Simulation summary

According to PBEsol, Au2ZnCl4 (I-42m) has a density of 5.434 g/cm³, a mean distance to the nearest neighbour of 2.344 Å, a lattice constant a of 6.204 Å, a lattice constant c of 9.546 Å and a mean distance from Au to its 4 nearest neighbours of 2.531 Å.